Relaxed structures from a DFT study of interstitial B at the Si core of the basal 90° Shockley partial in SiC (P63mc)

They can include metastable forms and reference structures, such as a clean host or a free molecule. Learned potentials proposed many of the starting structures, and made any amorphous part.

The defect in the dipole's cell (BC448Si448, charge +2, net moment 1 μB), relaxed in r2SCAN:
897
Lattice="19.5304 -20.1947 -1.4829 17.7455 20.1947 1.5496 0 0 12.3107" pbc="T T T"
C 7.013 -2.978 -0.083
Si 5.336 -2.253 -0.099
C 19.106 -17.97 -0.015
Si 20.908 -17.344 -0.023
C 20.984 -15.45 -0.002
C 15.689 -15.424 0.01
Si 17.468 -14.797 0.008
Si 22.779 -14.826 0.001
C 17.498 -12.907 0.022
C 22.814 -12.921 0.023
Si 15.736 -12.274 0.025
Si 21.042 -12.286 0.024
Si 26.388 -12.317 0.043
C 10.427 -10.413 0.03
C 15.734 -10.398 0.039
C 21.051 -10.39 0.039
C 26.398 -10.396 0.047
Si 13.962 -9.776 0.039
Si 19.272 -9.759 0.041
Si 24.618 -9.751 0.044
C 8.647 -7.95 0.007
C 29.974 -7.827 0.047
Si 10.419 -7.354 0.04
C 31.815 -5.32 0.032
Si 6.936 -4.851 -0.031
Si 28.175 -4.6 0.044
C 33.739 -2.814 0.011
C 28.174 -2.586 0.03
Si 31.978 -2.161 0.012
C 13.94 -7.9 0.053
C 19.25 -7.863 0.056
C 24.615 -7.829 0.053
Si 15.695 -7.257 0.059
Si 21.021 -7.231 0.057
Si 26.397 -7.186 0.054
C 10.412 -5.507 0.062
C 15.644 -5.375 0.079
C 20.969 -5.337 0.071
C 26.382 -5.253 0.061
Si 12.138 -4.817 0.082
Si 17.39 -4.727 0.079
Si 22.735 -4.694 0.073
C 12.084 -2.933 0.127
C 17.276 -2.835 0.097
C 22.622 -2.795 0.092
Si 15.478 -2.218 0.113
Si 20.786 -2.186 0.092
Si 26.196 -2.079 0.077
C 15.253 -0.334 0.14
C 20.573 -0.302 0.11
C 25.76 -0.22 0.109
Si 18.76 0.325 0.109
Si 23.983 0.376 0.096
Si 10.32 -2.407 0.154
Si 13.424 0.279 0.19
C 9.896 -0.573 0.45
Si 28.66 0.673 0.464
C 8.31 -0.558 1.102
Si 7.891 -2.39 1.443
C 2.933 -0.318 1.423
Si 4.763 0.293 1.371
C 4.939 2.184 1.435
Si 6.779 2.768 1.44
Si 18.259 -17.329 1.53
C 23.657 -15.47 1.535
C 18.33 -15.44 1.543
Si 20.115 -14.81 1.542
Si 7.766 -7.347 1.54
C 7.78 -5.493 1.522
C 4.439 -2.875 1.452
Si 2.718 -2.213 1.458
Si 34.682 -2.191 1.546
C 34.89 -0.294 1.524
Si 36.698 0.334 1.522
Si 31.509 0.389 1.531
Si 33.379 2.89 1.549
C 6.82 4.677 1.495
C 12.206 9.777 1.549
Si 10.43 10.431 1.54
Si 15.776 10.405 1.55
C 15.801 12.309 1.532
C 21.1 12.284 1.536
Si 17.587 12.93 1.53
Si 22.871 12.89 1.536
Si 12.245 12.965 1.529
C 17.647 14.824 1.512
C 22.909 14.765 1.514
Si 14.107 15.478 1.512
Si 19.439 15.451 1.506
C 19.557 17.349 1.477
Si 17.818 17.994 1.483
Si 14.837 -14.774 1.551
C 14.853 -12.896 1.563
C 20.151 -12.912 1.559
C 25.488 -12.945 1.575
Si 13.091 -12.264 1.566
Si 18.384 -12.28 1.563
Si 23.713 -12.296 1.567
C 13.086 -10.404 1.576
C 18.387 -10.393 1.577
C 23.725 -10.388 1.579
Si 11.312 -9.801 1.572
Si 16.613 -9.763 1.58
Si 21.942 -9.755 1.58
Si 27.291 -9.753 1.589
C 11.301 -7.943 1.579
C 16.587 -7.875 1.595
C 21.929 -7.848 1.593
C 27.297 -7.819 1.591
Si 13.053 -7.296 1.594
Si 18.35 -7.243 1.597
Si 23.707 -7.211 1.594
Si 29.082 -7.185 1.586
C 13.018 -5.424 1.617
C 18.294 -5.355 1.614
C 23.67 -5.305 1.606
C 29.1 -5.241 1.577
Si 9.542 -4.916 1.602
Si 14.75 -4.751 1.623
Si 20.051 -4.715 1.613
Si 30.937 -4.678 1.573
Si 25.448 -4.646 1.609
C 19.933 -2.821 1.628
C 31.019 -2.771 1.556
C 25.368 -2.733 1.631
Si 18.12 -2.202 1.636
Si 23.49 -2.157 1.632
Si 29.238 -2.095 1.563
C 17.916 -0.317 1.649
C 29.744 -0.233 1.573
Si 21.417 0.344 1.649
Si 26.575 0.599 1.579
C 10.508 2.085 1.646
C 15.934 2.202 1.639
C 21.247 2.232 1.621
C 31.596 2.273 1.556
C 26.398 2.438 1.61
Si 12.301 2.769 1.641
Si 17.694 2.839 1.624
Si 22.976 2.887 1.613
Si 28.13 3.082 1.588
C 12.235 4.672 1.599
C 17.611 4.727 1.6
C 22.919 4.765 1.596
C 28.17 4.9 1.584
Si 8.626 5.286 1.559
Si 14.017 5.331 1.596
Si 19.373 5.368 1.594
Si 24.657 5.439 1.589
Si 29.947 5.465 1.565
C 8.635 7.219 1.552
C 13.99 7.239 1.574
C 19.337 7.259 1.576
C 24.642 7.303 1.577
C 29.953 7.324 1.575
Si 12.203 7.861 1.566
Si 17.555 7.88 1.573
Si 22.865 7.899 1.575
Si 28.177 7.93 1.576
C 17.55 9.771 1.555
C 22.855 9.768 1.561
Si 21.087 10.399 1.555
Si 26.395 10.385 1.568
C 9.558 -3.086 1.665
C 14.65 -2.86 1.65
Si 12.866 -2.259 1.675
C 23.247 -0.273 1.666
Si 16.1 0.309 1.669
C 12.575 -0.377 1.756
Si 10.703 0.186 1.889
Si 7.494 0.207 2.749
C 5.621 -0.359 2.882
Si 6.936 -4.85 3.047
C 7.012 -2.978 2.995
Si 5.335 -2.252 2.978
Si 2.081 0.322 2.972
C 7.685 2.106 2.969
C 2.243 2.214 2.994
Si 4.06 2.827 2.983
Si 5.931 5.332 3.035
C 20.291 14.808 3.049
Si 22.073 15.423 3.044
Si 16.785 15.462 3.048
C 16.901 17.361 3.027
C 19.109 -17.97 3.065
Si 20.909 -17.344 3.057
C 20.985 -15.45 3.077
C 15.689 -15.424 3.086
Si 17.468 -14.797 3.085
Si 22.779 -14.826 3.079
C 17.498 -12.907 3.099
C 22.814 -12.92 3.101
Si 15.737 -12.273 3.104
Si 21.042 -12.285 3.101
Si 26.389 -12.317 3.121
C 10.428 -10.41 3.11
C 15.734 -10.397 3.116
C 21.052 -10.389 3.116
C 26.399 -10.397 3.124
Si 13.962 -9.776 3.118
Si 19.272 -9.759 3.119
Si 24.619 -9.75 3.121
C 8.647 -7.949 3.085
C 13.94 -7.9 3.131
C 19.25 -7.863 3.133
C 24.617 -7.829 3.131
C 29.975 -7.828 3.127
Si 10.419 -7.354 3.118
Si 15.695 -7.258 3.137
Si 21.021 -7.231 3.134
Si 26.4 -7.185 3.132
C 10.412 -5.507 3.14
C 20.969 -5.338 3.147
C 26.39 -5.256 3.137
C 31.82 -5.323 3.113
Si 22.736 -4.694 3.148
Si 28.19 -4.601 3.118
C 33.751 -2.819 3.092
C 28.202 -2.625 3.099
Si 31.996 -2.164 3.092
C 32.295 -0.271 3.066
Si 34.082 0.348 3.075
Si 29.075 0.57 3.051
C 34.216 2.239 3.083
C 28.977 2.384 3.106
Si 9.544 2.692 3.137
Si 30.786 2.954 3.095
C 9.527 4.627 3.116
C 14.933 4.71 3.14
C 20.273 4.74 3.136
C 25.542 4.846 3.136
C 30.802 4.813 3.102
Si 11.319 5.295 3.129
Si 16.705 5.354 3.134
Si 22.023 5.388 3.132
Si 27.288 5.495 3.122
C 11.309 7.22 3.107
C 16.669 7.253 3.114
C 21.994 7.27 3.116
C 27.291 7.342 3.117
Si 9.53 7.862 3.092
Si 14.883 7.871 3.11
Si 20.216 7.887 3.113
Si 25.513 7.924 3.116
C 9.536 9.788 3.08
C 14.882 9.772 3.092
C 20.206 9.769 3.096
C 25.508 9.779 3.108
Si 13.105 10.412 3.086
Si 18.437 10.404 3.091
Si 23.734 10.392 3.098
C 13.128 12.327 3.071
C 18.458 12.3 3.072
C 23.738 12.262 3.08
Si 14.923 12.939 3.069
Si 20.235 12.919 3.07
C 14.979 14.838 3.053
C 15.643 -5.375 3.157
Si 12.138 -4.817 3.16
Si 17.389 -4.728 3.156
C 12.083 -2.933 3.205
C 17.274 -2.836 3.173
C 22.624 -2.798 3.162
Si 10.32 -2.407 3.232
Si 15.477 -2.219 3.19
Si 20.789 -2.189 3.166
Si 26.285 -2.083 3.156
C 15.251 -0.334 3.216
C 20.581 -0.305 3.178
C 26.067 -0.182 3.227
Si 18.764 0.324 3.182
Si 24.098 0.403 3.191
C 13.242 2.171 3.192
C 18.603 2.216 3.164
C 23.868 2.272 3.159
Si 15.014 2.818 3.173
Si 20.349 2.856 3.156
Si 25.555 2.995 3.164
Si 13.423 0.279 3.267
C 9.896 -0.574 3.528
C 8.309 -0.558 4.179
Si 4.763 0.293 4.45
C 4.439 -2.875 4.53
Si 7.891 -2.39 4.52
Si 2.718 -2.213 4.537
C 2.933 -0.318 4.502
C 29.68 -0.218 4.541
C 4.939 2.184 4.513
Si 6.779 2.768 4.518
C 18.011 19.891 4.543
Si 18.254 -17.33 4.607
C 23.657 -15.471 4.613
C 18.328 -15.441 4.62
Si 14.836 -14.771 4.628
Si 20.114 -14.81 4.619
C 14.855 -12.894 4.64
C 20.15 -12.912 4.637
Si 13.092 -12.266 4.644
Si 18.384 -12.281 4.641
Si 23.713 -12.296 4.644
Si 7.766 -7.347 4.618
C 7.78 -5.493 4.6
C 31.015 -2.769 4.633
Si 34.685 -2.191 4.628
Si 29.23 -2.091 4.621
C 34.901 -0.295 4.614
Si 36.703 0.334 4.607
Si 31.485 0.389 4.591
C 31.592 2.275 4.623
Si 33.377 2.889 4.623
C 6.82 4.677 4.572
C 28.174 4.88 4.645
Si 8.627 5.286 4.637
Si 29.945 5.462 4.647
C 8.635 7.219 4.63
Si 12.203 7.861 4.644
C 12.207 9.777 4.627
C 17.55 9.771 4.633
C 22.854 9.77 4.639
Si 10.43 10.431 4.619
Si 15.776 10.405 4.628
Si 21.086 10.4 4.633
Si 26.395 10.386 4.647
C 15.801 12.309 4.611
C 21.099 12.285 4.613
Si 17.587 12.93 4.608
Si 22.871 12.89 4.614
Si 12.246 12.964 4.609
C 17.647 14.823 4.59
C 22.909 14.765 4.592
Si 14.111 15.475 4.591
Si 19.439 15.451 4.584
C 19.558 17.349 4.555
Si 17.819 17.994 4.562
C 25.488 -12.945 4.653
C 13.086 -10.405 4.654
C 18.387 -10.394 4.655
C 23.725 -10.389 4.657
Si 11.312 -9.802 4.651
Si 16.613 -9.764 4.658
Si 21.942 -9.755 4.658
Si 27.291 -9.753 4.666
C 11.301 -7.944 4.658
C 16.587 -7.876 4.673
C 21.929 -7.849 4.67
C 27.297 -7.821 4.668
Si 13.053 -7.296 4.672
Si 18.35 -7.243 4.675
Si 23.707 -7.211 4.671
Si 29.083 -7.184 4.665
C 13.018 -5.424 4.695
C 18.294 -5.356 4.691
C 23.67 -5.306 4.681
C 29.1 -5.244 4.657
Si 9.542 -4.916 4.68
Si 14.75 -4.752 4.7
Si 20.05 -4.716 4.689
Si 30.935 -4.676 4.651
Si 25.449 -4.645 4.677
C 9.558 -3.086 4.743
C 14.65 -2.86 4.728
C 19.931 -2.822 4.701
C 25.372 -2.73 4.684
Si 18.119 -2.202 4.71
Si 23.497 -2.16 4.694
C 17.914 -0.317 4.719
C 23.269 -0.275 4.71
Si 16.099 0.309 4.743
Si 21.426 0.344 4.704
C 10.508 2.085 4.723
C 15.934 2.202 4.714
C 21.247 2.231 4.695
C 26.422 2.404 4.704
Si 12.301 2.769 4.719
Si 17.693 2.839 4.7
Si 22.976 2.886 4.698
Si 28.149 3.046 4.666
C 12.235 4.672 4.676
C 17.611 4.727 4.676
C 22.917 4.765 4.674
Si 14.017 5.331 4.673
Si 19.372 5.369 4.671
Si 24.653 5.445 4.672
C 13.991 7.239 4.651
C 19.337 7.259 4.654
C 24.639 7.308 4.658
C 29.952 7.324 4.652
Si 17.555 7.88 4.65
Si 22.863 7.902 4.654
Si 28.178 7.934 4.656
Si 12.865 -2.259 4.753
C 12.575 -0.377 4.834
Si 26.659 0.571 4.91
Si 10.703 0.186 4.967
Si 7.494 0.207 5.827
C 5.621 -0.359 5.96
Si 28.825 0.568 5.97
C 7.685 2.106 6.047
C 19.103 -17.97 6.143
Si 20.906 -17.344 6.134
Si 6.936 -4.851 6.125
C 7.013 -2.978 6.073
Si 5.336 -2.253 6.056
C 32.254 -0.271 6.135
Si 2.082 0.322 6.053
Si 34.06 0.35 6.147
C 2.243 2.213 6.073
Si 4.06 2.827 6.062
Si 5.931 5.332 6.113
Si 14.923 12.939 6.148
Si 20.235 12.919 6.148
C 14.98 14.838 6.133
C 20.291 14.808 6.127
Si 22.073 15.423 6.122
Si 16.786 15.461 6.127
C 16.904 17.36 6.107
C 20.983 -15.451 6.154
C 15.687 -15.426 6.163
Si 17.465 -14.799 6.162
Si 22.778 -14.827 6.156
C 17.498 -12.908 6.177
C 22.814 -12.921 6.178
Si 15.737 -12.274 6.181
Si 21.042 -12.286 6.179
Si 26.388 -12.317 6.199
C 10.427 -10.416 6.187
C 15.734 -10.397 6.194
C 21.051 -10.391 6.193
C 26.398 -10.397 6.202
Si 13.962 -9.777 6.196
Si 19.271 -9.76 6.197
Si 24.618 -9.751 6.199
C 8.648 -7.95 6.163
C 13.94 -7.901 6.209
C 19.249 -7.863 6.211
C 24.615 -7.831 6.208
C 29.975 -7.83 6.205
Si 10.419 -7.354 6.196
Si 15.695 -7.258 6.215
Si 21.02 -7.232 6.211
Si 26.397 -7.186 6.207
C 10.412 -5.507 6.217
C 15.643 -5.375 6.234
C 20.967 -5.339 6.224
C 26.383 -5.258 6.212
C 31.817 -5.32 6.193
Si 12.138 -4.817 6.238
Si 17.389 -4.728 6.233
Si 22.734 -4.696 6.221
Si 28.178 -4.594 6.189
C 22.621 -2.798 6.227
C 33.743 -2.815 6.169
C 28.171 -2.608 6.165
Si 20.786 -2.188 6.235
Si 31.982 -2.163 6.166
Si 26.22 -2.086 6.24
C 20.573 -0.303 6.236
Si 18.76 0.324 6.249
C 18.599 2.216 6.239
C 34.208 2.238 6.159
C 23.857 2.264 6.239
C 29.011 2.407 6.166
Si 9.544 2.692 6.215
Si 15.014 2.818 6.25
Si 20.345 2.855 6.231
Si 25.55 2.987 6.234
Si 30.773 2.955 6.167
C 9.527 4.627 6.194
C 14.933 4.71 6.217
C 20.271 4.739 6.212
C 25.539 4.84 6.211
C 30.812 4.819 6.176
Si 11.319 5.295 6.206
Si 16.704 5.354 6.211
Si 22.021 5.389 6.21
Si 27.292 5.48 6.192
C 11.31 7.22 6.185
C 16.669 7.252 6.192
C 21.993 7.271 6.194
C 27.292 7.332 6.192
Si 9.53 7.862 6.17
Si 14.883 7.871 6.188
Si 20.215 7.887 6.19
Si 25.515 7.921 6.195
C 9.537 9.787 6.158
C 14.882 9.772 6.17
C 20.206 9.769 6.174
C 25.509 9.777 6.186
Si 13.106 10.412 6.164
Si 18.437 10.404 6.169
Si 23.735 10.391 6.176
C 13.128 12.326 6.15
C 18.458 12.3 6.15
C 23.739 12.261 6.158
C 12.084 -2.933 6.283
C 17.275 -2.835 6.25
Si 10.32 -2.407 6.31
Si 15.478 -2.218 6.267
C 15.251 -0.334 6.292
Si 13.423 0.279 6.344
Si 24.026 0.375 6.284
C 13.242 2.171 6.269
C 25.824 -0.227 6.354
C 9.896 -0.573 6.606
C 8.31 -0.558 7.257
C 29.605 -0.205 7.516
Si 4.764 0.293 7.528
C 4.44 -2.875 7.608
Si 7.891 -2.39 7.598
Si 2.718 -2.214 7.615
C 2.935 -0.318 7.581
Si 31.414 0.39 7.648
C 4.939 2.184 7.591
Si 6.78 2.768 7.596
C 6.82 4.677 7.65
C 19.559 17.349 7.634
Si 17.819 17.994 7.641
C 18.014 19.891 7.625
Si 18.248 -17.331 7.684
C 23.657 -15.471 7.691
C 18.326 -15.442 7.698
Si 14.832 -14.775 7.704
Si 20.112 -14.811 7.697
C 14.854 -12.897 7.718
C 20.15 -12.913 7.715
C 25.487 -12.945 7.731
Si 13.09 -12.271 7.721
Si 18.383 -12.282 7.718
Si 23.712 -12.296 7.722
C 13.086 -10.408 7.732
C 18.387 -10.394 7.733
C 23.724 -10.39 7.734
Si 11.312 -9.804 7.728
Si 16.613 -9.764 7.736
Si 21.94 -9.757 7.735
Si 27.29 -9.753 7.743
C 11.301 -7.945 7.735
C 21.925 -7.852 7.748
C 27.295 -7.821 7.745
Si 7.766 -7.348 7.695
Si 13.053 -7.296 7.749
Si 23.702 -7.215 7.748
Si 29.08 -7.184 7.74
C 7.78 -5.494 7.678
C 29.093 -5.243 7.729
Si 30.926 -4.669 7.727
C 30.996 -2.759 7.709
Si 34.678 -2.189 7.703
Si 29.203 -2.072 7.675
C 34.884 -0.293 7.687
Si 36.694 0.334 7.682
C 31.584 2.273 7.696
Si 33.365 2.885 7.699
Si 28.156 3.037 7.712
C 28.174 4.872 7.721
Si 8.627 5.286 7.715
Si 19.371 5.368 7.748
Si 24.653 5.438 7.748
Si 29.947 5.456 7.719
C 8.635 7.219 7.708
C 13.991 7.239 7.729
C 19.337 7.259 7.731
C 24.64 7.303 7.736
C 29.952 7.319 7.73
Si 12.203 7.861 7.722
Si 17.555 7.88 7.728
Si 22.864 7.9 7.731
Si 28.178 7.925 7.733
C 12.207 9.776 7.705
C 17.549 9.771 7.711
C 22.855 9.768 7.717
Si 10.43 10.431 7.697
Si 15.776 10.405 7.706
Si 21.087 10.399 7.71
Si 26.396 10.385 7.724
C 15.801 12.309 7.69
C 21.1 12.284 7.691
Si 17.587 12.93 7.687
Si 22.871 12.889 7.692
Si 12.245 12.966 7.687
C 17.647 14.823 7.669
C 22.909 14.765 7.67
Si 14.107 15.478 7.669
Si 19.44 15.451 7.662
C 16.587 -7.875 7.751
Si 18.35 -7.243 7.753
C 13.019 -5.424 7.773
C 18.294 -5.355 7.768
C 23.66 -5.313 7.758
Si 9.542 -4.916 7.758
Si 14.751 -4.751 7.778
Si 20.051 -4.714 7.766
Si 25.435 -4.66 7.753
C 9.558 -3.086 7.821
C 14.651 -2.859 7.806
C 19.933 -2.82 7.777
C 25.335 -2.76 7.763
Si 12.866 -2.259 7.83
Si 18.12 -2.201 7.787
Si 23.464 -2.161 7.772
C 17.916 -0.315 7.795
C 23.165 -0.283 7.785
Si 16.1 0.31 7.819
Si 21.38 0.34 7.782
C 10.509 2.085 7.801
C 15.933 2.202 7.792
C 21.235 2.232 7.773
C 26.42 2.391 7.768
Si 12.301 2.769 7.796
Si 17.692 2.839 7.777
Si 22.965 2.886 7.77
C 12.235 4.672 7.754
C 17.61 4.727 7.754
C 22.914 4.765 7.751
Si 14.018 5.331 7.751
C 12.576 -0.377 7.912
Si 26.543 0.544 7.929
Si 10.704 0.186 8.044
Si 7.495 0.207 8.905
C 5.622 -0.359 9.037
Si 28.77 0.571 8.957
Si 5.336 -2.253 9.134
Si 2.08 0.322 9.129
C 7.686 2.106 9.124
C 2.242 2.213 9.15
Si 4.059 2.827 9.139
C 19.103 -17.97 9.219
Si 20.906 -17.344 9.211
C 20.983 -15.451 9.232
C 15.684 -15.427 9.242
Si 17.464 -14.8 9.24
Si 22.778 -14.827 9.234
C 8.648 -7.951 9.24
Si 6.936 -4.851 9.202
C 7.013 -2.979 9.15
C 33.733 -2.811 9.246
C 28.147 -2.623 9.227
Si 31.971 -2.151 9.233
C 32.226 -0.259 9.201
Si 34.042 0.351 9.217
C 34.2 2.239 9.237
C 29 2.386 9.234
Si 30.764 2.944 9.235
Si 5.931 5.332 9.19
Si 9.53 7.862 9.247
C 9.536 9.788 9.236
C 14.882 9.772 9.248
Si 13.105 10.412 9.242
Si 18.437 10.404 9.247
C 13.127 12.328 9.228
C 18.458 12.299 9.228
C 23.739 12.26 9.236
Si 14.923 12.94 9.226
Si 20.235 12.919 9.226
C 14.978 14.84 9.211
C 20.291 14.808 9.205
Si 22.073 15.423 9.2
Si 16.784 15.463 9.205
C 16.899 17.362 9.185
C 17.497 -12.909 9.255
C 22.814 -12.921 9.256
Si 15.736 -12.274 9.258
Si 21.042 -12.286 9.257
Si 26.388 -12.317 9.276
C 10.428 -10.416 9.264
C 15.734 -10.398 9.272
C 21.051 -10.391 9.271
C 26.398 -10.397 9.28
Si 13.962 -9.777 9.272
Si 19.271 -9.76 9.274
Si 24.617 -9.752 9.276
C 13.94 -7.9 9.286
C 19.249 -7.864 9.289
C 24.612 -7.833 9.286
C 29.972 -7.826 9.282
Si 10.42 -7.354 9.273
Si 15.695 -7.258 9.292
Si 21.019 -7.233 9.289
Si 26.393 -7.189 9.285
C 10.412 -5.507 9.295
C 15.644 -5.375 9.312
C 20.965 -5.339 9.303
C 26.374 -5.264 9.29
C 31.812 -5.316 9.268
Si 12.138 -4.817 9.315
Si 17.391 -4.727 9.312
Si 22.731 -4.697 9.301
Si 28.164 -4.604 9.255
C 17.278 -2.834 9.329
C 22.612 -2.801 9.314
Si 15.479 -2.218 9.345
Si 20.779 -2.186 9.318
Si 26.177 -2.097 9.3
C 20.552 -0.302 9.326
Si 18.751 0.324 9.333
Si 23.946 0.368 9.328
C 13.243 2.171 9.347
C 18.594 2.216 9.318
C 23.847 2.262 9.31
Si 9.544 2.692 9.293
Si 15.014 2.818 9.328
Si 20.339 2.856 9.309
Si 25.551 2.972 9.302
C 9.527 4.626 9.271
C 14.933 4.71 9.295
C 20.269 4.74 9.291
C 25.54 4.827 9.289
C 30.807 4.81 9.255
Si 11.319 5.295 9.284
Si 16.705 5.354 9.289
Si 22.019 5.389 9.286
Si 27.296 5.463 9.271
C 11.309 7.22 9.262
C 16.67 7.252 9.27
C 21.992 7.271 9.271
C 27.293 7.32 9.272
Si 14.883 7.871 9.265
Si 20.214 7.887 9.268
Si 25.517 7.917 9.271
C 20.206 9.769 9.252
C 25.511 9.774 9.263
Si 23.736 10.389 9.254
C 12.084 -2.933 9.36
Si 10.32 -2.407 9.387
C 15.255 -0.333 9.371
C 25.698 -0.249 9.354
Si 13.425 0.279 9.423
C 9.897 -0.573 9.683
C 8.31 -0.558 10.335
C 29.671 -0.233 10.514
Si 4.763 0.293 10.605
C 4.439 -2.875 10.685
Si 7.891 -2.39 10.676
Si 2.718 -2.213 10.692
Si 29.178 -2.172 10.743
C 2.934 -0.318 10.657
Si 31.438 0.402 10.739
C 4.939 2.184 10.668
Si 6.78 2.768 10.673
C 6.82 4.677 10.728
C 17.647 14.824 10.746
C 22.91 14.764 10.747
Si 14.104 15.481 10.746
Si 19.439 15.451 10.739
C 19.557 17.349 10.711
Si 17.817 17.994 10.717
C 18.01 19.891 10.7
Si 18.252 -17.33 10.761
C 23.657 -15.471 10.768
C 18.327 -15.441 10.776
Si 14.834 -14.773 10.784
Si 20.113 -14.811 10.774
C 14.854 -12.896 10.796
C 20.15 -12.913 10.793
C 25.487 -12.945 10.808
Si 13.091 -12.268 10.797
Si 18.383 -12.281 10.796
Si 23.712 -12.296 10.8
C 13.086 -10.406 10.807
C 18.387 -10.394 10.81
C 23.724 -10.389 10.813
Si 11.312 -9.803 10.804
Si 16.613 -9.764 10.813
Si 21.941 -9.756 10.813
Si 27.29 -9.753 10.822
C 11.301 -7.944 10.812
C 16.587 -7.875 10.829
C 21.926 -7.85 10.826
C 27.294 -7.819 10.824
Si 7.766 -7.347 10.772
Si 13.053 -7.296 10.827
Si 18.35 -7.242 10.831
Si 23.703 -7.214 10.827
Si 29.078 -7.182 10.819
C 7.78 -5.494 10.755
C 18.294 -5.354 10.847
C 23.662 -5.31 10.838
C 29.087 -5.231 10.808
Si 9.542 -4.916 10.835
Si 20.051 -4.714 10.846
Si 25.438 -4.656 10.836
Si 30.926 -4.677 10.804
C 30.997 -2.754 10.787
Si 34.676 -2.189 10.778
C 34.879 -0.293 10.757
Si 36.692 0.334 10.756
C 26.428 2.349 10.84
C 31.567 2.276 10.783
Si 22.962 2.887 10.843
Si 33.362 2.886 10.779
Si 28.16 2.989 10.801
C 12.235 4.672 10.832
C 17.611 4.727 10.833
C 22.913 4.765 10.827
C 28.175 4.839 10.806
Si 8.627 5.286 10.792
Si 14.018 5.331 10.829
Si 19.372 5.368 10.827
Si 24.651 5.44 10.82
Si 29.945 5.445 10.798
C 8.635 7.219 10.785
C 13.99 7.239 10.807
C 19.337 7.259 10.81
C 24.639 7.304 10.81
C 29.95 7.312 10.808
Si 12.203 7.861 10.799
Si 17.555 7.88 10.806
Si 22.863 7.9 10.808
Si 28.178 7.925 10.808
C 12.206 9.777 10.782
C 17.55 9.771 10.788
C 22.855 9.768 10.794
Si 10.429 10.432 10.774
Si 15.776 10.405 10.783
Si 21.087 10.399 10.788
Si 26.396 10.384 10.801
C 15.801 12.309 10.766
C 21.1 12.284 10.769
Si 17.587 12.93 10.764
Si 22.872 12.889 10.77
Si 12.243 12.967 10.764
C 13.019 -5.424 10.85
Si 14.751 -4.751 10.855
C 9.558 -3.087 10.898
C 14.652 -2.859 10.883
C 19.934 -2.819 10.861
C 25.339 -2.751 10.852
Si 12.867 -2.259 10.908
Si 18.121 -2.2 10.869
Si 23.461 -2.158 10.855
C 17.916 -0.315 10.882
C 23.162 -0.281 10.876
Si 16.1 0.31 10.902
Si 21.377 0.34 10.868
Si 26.442 0.485 10.854
C 10.509 2.085 10.879
C 15.933 2.202 10.871
C 21.232 2.232 10.85
Si 12.301 2.769 10.874
Si 17.692 2.839 10.857
C 12.577 -0.377 10.989
B 28.322 -0.034 10.981
Si 10.704 0.186 11.122
Si 7.494 0.207 11.982
C 5.621 -0.359 12.115
Si 2.08 0.322 12.204
C 7.685 2.106 12.202
C 2.242 2.213 12.226
Si 4.059 2.827 12.216
C 32.237 -0.269 12.28
Si 34.058 0.351 12.296
C 34.204 2.239 12.314
Si 30.771 2.949 12.338
C 9.527 4.627 12.349
C 30.809 4.812 12.339
Si 5.931 5.332 12.268
Si 27.294 5.472 12.341
C 11.309 7.22 12.34
C 16.669 7.252 12.348
C 21.993 7.27 12.35
C 27.293 7.326 12.345
Si 9.53 7.862 12.325
Si 14.883 7.871 12.343
Si 20.215 7.887 12.346
Si 25.516 7.918 12.347
C 9.536 9.788 12.313
C 14.882 9.772 12.325
C 20.206 9.769 12.329
C 25.51 9.774 12.34
Si 13.105 10.412 12.319
Si 18.437 10.404 12.324
Si 23.736 10.39 12.331
C 13.127 12.327 12.304
C 18.458 12.299 12.305
C 23.739 12.26 12.314
Si 14.923 12.94 12.302
Si 20.235 12.919 12.303
C 14.978 14.84 12.286
C 20.291 14.808 12.282
Si 22.073 15.423 12.277
Si 16.784 15.463 12.281
C 16.897 17.363 12.261
C 13.243 2.171 12.425
C 18.599 2.216 12.399
C 23.849 2.265 12.381
C 28.997 2.427 12.384
Si 9.544 2.692 12.37
Si 15.014 2.818 12.406
Si 20.345 2.855 12.39
Si 25.545 2.983 12.369
C 14.933 4.71 12.373
C 20.271 4.739 12.37
C 25.54 4.834 12.353
Si 11.319 5.295 12.362
Si 16.705 5.354 12.368
Si 22.022 5.388 12.365
C 18.01 19.891 13.774
